Simulation summary

Task: estimate the r²SCAN+rVV10 result for the (010) surface of In4P2Te3 (space group Imm2).
Answer: surface energy per unit area 0.5 J m⁻²

Task: estimate the r²SCAN result for the (0001) surface of Zr5Al3C (space group P6_3/mcm).
Answer: surface energy per unit area 1.9 J m⁻²

Task: estimate the r²SCAN+rVV10 result for the (111) surface of NOF3 (space group Cc).
Answer: surface energy per unit area 0.1 J m⁻²

Task: estimate the r²SCAN result for the (0001) surface of Hf6ON2 (space group P-31m).
Answer: surface energy per unit area 2.1 J m⁻²

Task: estimate the r²SCAN result for the (101) surface of Fe2CoNi5 (space group I4/mmm).
Answer: surface energy per unit area 2.3 J m⁻²

Task: estimate the r²SCAN result for the (10-10) surface of NH4Ga4F12 (space group P3m1) (remark: perhaps lowered by a distortion).
Answer: surface energy per unit area 0.2 J m⁻²

Task: estimate the r²SCAN result for the (113) surface of ScCuAl4 (space group P4/mmm).
Answer: surface energy per unit area 1.2 J m⁻²

Q: What does r²SCAN give for the (001) surface of Na4Au2O (space group P4/nmm)?
A: The surface energy per unit area is 0.4 J m⁻².

Task: estimate the r²SCAN result for the (111) surface of LiCuSb (space group F-43m) (a different cut).
Answer: surface energy per unit area 0.8 J m⁻²

Q: What does r²SCAN+rVV10 give for the (010) surface of LiBe5NOF12 (space group Cm) (remark: perhaps lowered by a distortion)?
A: The surface energy per unit area is 0.3 J m⁻².

Task: estimate the r²SCAN+U result for the (01-12) surface of CoCr(BO3)2 (space group R-3).
Answer: surface energy per unit area 1.6 J m⁻²

Task: estimate the r²SCAN result for the (100) surface of BaZnF4 (space group P21/c).
Answer: surface energy per unit area 0.4 J m⁻²